{"formula": "LiVPt6", "sg": "P4/mmm", "xc": "r2SCAN meta-GGA", "magnetization M [μB per atom]": 0.00}
{"formula": "RbAg2FeV2O8", "sg": "P-3", "xc": "r2SCAN+U", "magnetization M [μB per atom]": 0.00}
{"formula": "CrRu2", "sg": "C2/m, no. 12", "xc": "r2SCAN meta-GGA", "magnetization M [μB per atom]": 0.00}
{"formula": "Pa6NCl15", "sg": "Im-3m", "xc": "r2SCAN+rVV10", "magnetization M [μB per atom]": 0.18}
{"formula": "NaRb2Te4U", "sg": "P2/m, no. 10", "xc": "r2SCAN+rVV10", "magnetization M [μB per atom]": 0.00}
{"formula": "AlF6LiMn", "sg": "P-31c, no. 163", "xc": "r2SCAN+U", "magnetization M [μB per atom]": 0.00}
{"formula": "KBaVCl6", "sg": "P-31c", "xc": "r2SCAN+U+rVV10", "magnetization M [μB per atom]": 0.22}
{"formula": "F6In2MnZn", "sg": "Fm-3m, no. 225", "xc": "r2SCAN+U", "magnetization M [μB per atom]": 0.00}
{"formula": "Cl8Na2PbRe", "sg": "P2/m, no. 10", "xc": "r2SCAN+rVV10", "magnetization M [μB per atom]": 0.00}
{"formula": "AgCdF6Rb2", "sg": "I4/mmm, no. 139", "xc": "r2SCAN meta-GGA", "magnetization M [μB per atom]": 0.00}
{"formula": "La7CoBr12", "sg": "R-3", "xc": "r2SCAN+rVV10", "magnetization M [μB per atom]": 0.00}
{"formula": "Mn8O16Po", "sg": "P-1, no. 2", "xc": "r2SCAN+U", "magnetization M [μB per atom]": 1.04}